DFT results

compound  space group  system  theory  remark  Hf 4f core-level shift (CLS) referenced to the ideal bulk crystal [eV]
monoclinic HfO2  P21/c  tungsten substituting for hafnium adjacent to an oxygen interstitial, charge 0, atom: Hf with 8 O at 2.05 to 2.34 Å, 2.2 Å from the defect  HSE06 ΔSCF on r2SCAN geometries  such values missed their lab check, which had only other elements; the frozen core may make Hf's shifts 10 to 20% too large  0.37